Computed values

ordered Mg0.4Cd0.4Hg0.2S (010) [Cm, no. 8], d_slab = 8.2 Å
functional: HISS
remark: doubtful: it includes the strain energy of another functional's geometry
surface energy γ: 0.48 J m⁻²

RuPtNiAl3 [P4mm, no. 99], Pb-on-Pt substitution (Pb_{Pt}), 1/4 substitution
functional: vdW-DF2
remark: doubtful: it includes the strain energy of another functional's geometry
substitution energy E_sub: 4.58 eV

InBiTe2 [R-3m], (11-20) surface, 9.0 Å film
functional: v2-sregTM
VBM depth below vacuum: 4.21 eV

Ga6Se5S [Cm, no. 8], free-standing 2D crystal, 1-layer
functional: rVV10
effective mass of electrons: 0.16 m₀

HgGeSe [P21/m], (010) surface, 5.9 Å film
functional: HSE06
theoretical E_g^dir: 1.553 eV

V4MoPt5 (101) [P4/mmm, no. 123], d_slab = 10.6 Å
functional: AM05
magnetic moment per atom: 0.14 μ_B/atom

TiTaNbIr (110) [F-43m, no. 216], d_slab = 6.7 Å
functional: LDA
remark: doubtful: it includes the strain energy of another functional's geometry
surface energy γ: 3.02 J m⁻²

ZnInAsSe (11-20) [R3m, no. 160], d_slab = 16.7 Å
functional: LDA
VBM depth below vacuum: 5.28 eV

BaRh3Ge2 [Imma, no. 74], Ga-on-Ge substitution (Ga_{Ge}), 1/12 substitution
functional: r2SCAN+SOC
electronic DOS in a window of about ±0.4 eV centered on the Fermi energy: 0.405 states/eV per atom

MgGaAs [C2], (001) surface, 22.5 Å film
functional: WC
remark: doubtful: the cells may differ in a second way, such as a distortion that only some of them made, so their differences needn't come from the stated change
theoretical E_g: 0.21 eV

Mg5ZnO6 [P4/mmm, no. 123], Au-on-Zn substitution (Au_{Zn}), 1/4 substitution
functional: DSH
theoretical energy gap between occupied and unoccupied states: 0.000 eV

LaAu2GaSn [P4/nmm, no. 129]
functional: HSE06
remark: doubtful: it includes the strain energy of another functional's geometry
ΔH_f: -0.73 eV/atom

Ba3SiI2 (010) [Fddd, no. 70], d_slab = 10.4 Å
functional: HSE06
average nearest-neighbor distance: 3.305 angstrom
film thickness t from the outermost nuclear positions: 7.303 angstrom
min. internuclear distance: 3.054 angstrom

Ta2Te3 [C2/m, no. 12], free-standing 2D crystal, 2-layer slab
functional: HSE06+D3(BJ)
theoretical E_g: 0.00 eV

AuBiO2 [C2/m], neutral Bi-on-Au antisite (site 2 of 2), 32-atom cell
functional: PBEsol
remark: doubtful: differences from other cells or methods may come from unequal k-meshes, smearings or other settings
maximum spin magnetic moment on a single atom: 0.019 μ_B

Mg2NiCu [Fm-3m, no. 225]
functional: LDA
theoretical E_g: 0.00 eV